DFT results

[r2SCAN meta-GGA] ω-titanium(0001) surface, terminated by a half layer of Ti over 2 Ti: surface relaxation Δz of the outer Ti atoms (relative to the slab center, outward positive) = -0.23 Å
[r2SCAN meta-GGA] GdB12 (space group Fm-3m), (110) surface, ending in half a plane of GdB2 over 5 B: surface relaxation Δz of the outer B atoms (relative to the slab center, outward positive) = -0.15 Å, surface relaxation Δz of the outer Gd atoms (relative to the slab center, outward positive) = -0.07 Å
[r2SCAN+rVV10] Ge2AsS2(401) surface (space group #12), terminated by S over Ge: surface relaxation Δz of the outer S atoms (relative to the slab center, outward positive) = -0.71 Å
[r2SCAN meta-GGA] rutile tantalum dioxide(001) surface, terminated by TaO2 over TaO2: surface relaxation Δz of the outer Ta atoms (relative to the slab center, outward positive) = -0.27 Å, surface relaxation Δz of the outer O atoms (relative to the slab center, outward positive) = 0.04 Å
[r2SCAN meta-GGA] Mg2SnO4 (space group P4122), (001) surface, ending in half a plane of Mg over MgSnO4: surface relaxation Δz of the outer Mg atoms (relative to the slab center, outward positive) = -0.83 Å
[r2SCAN meta-GGA] Zr3C2N(10-12) surface (space group #164), terminated by Zr3C2N over Zr3C2N: surface relaxation Δz of the outer C atoms (relative to the slab center, outward positive) = -0.02 Å, surface relaxation Δz of the outer Zr atoms (relative to the slab center, outward positive) = -0.11 Å, surface relaxation Δz of the outer N atoms (relative to the slab center, outward positive) = -0.07 Å
[r2SCAN+rVV10] hexagonal Ge2Sb2Te5 (space group P-3m1), (01-11) surface, ending in Te over Ge: surface relaxation Δz of the outer Te atoms (relative to the slab center, outward positive) = -0.04 Å
[r2SCAN meta-GGA] HfZr3N(010) surface (space group #31), terminated by HfZr over 2 Zr: surface relaxation Δz of the outer Hf atoms (relative to the slab center, outward positive) = -0.09 Å, surface relaxation Δz of the outer Zr atoms (relative to the slab center, outward positive) = -0.06 Å
[r2SCAN+U] MnHfSb2O8(010) surface (space group #65), terminated by 2 O over MnHfSb2O4: surface relaxation Δz of the outer O atoms (relative to the slab center, outward positive) = 0.07 Å
[r2SCAN meta-GGA] Cs3MgH5(101) surface (space group #140), terminated by a half layer of H over H and Cs: surface relaxation Δz of the outer H atoms (relative to the slab center, outward positive) = -0.29 Å
[r2SCAN meta-GGA] hexagonal MnPtGa (space group P63/mmc), (10-11) surface, ending in half a plane of Mn over Ga: surface relaxation Δz of the outer Mn atoms (relative to the slab center, outward positive) = -0.26 Å
[r2SCAN meta-GGA] Ba2PtZn3(001) surface (space group #69), terminated by a half layer of Ba over 2 Zn: surface relaxation Δz of the outer Ba atoms (relative to the slab center, outward positive) = -0.15 Å
[r2SCAN+rVV10] MgInBr3(101) surface (space group #62), terminated by In over Br, In, 2 Br and Mg: surface relaxation Δz of the outer In atoms (relative to the slab center, outward positive) = -0.42 Å
[r2SCAN meta-GGA] FeBe5(100) surface (space group #216), terminated by a half layer of Be over 2 Be: surface relaxation Δz of the outer Be atoms (relative to the slab center, outward positive) = -0.47 Å
[r2SCAN meta-GGA] V3B2(100) surface (space group #127), terminated by a half layer of V over B: surface relaxation Δz of the outer V atoms (relative to the slab center, outward positive) = -0.09 Å
[r2SCAN meta-GGA] Heusler TbAg2In(100) surface, terminated by a half layer of Ag over TbIn: surface relaxation Δz of the outer Ag atoms (relative to the slab center, outward positive) = -0.22 Å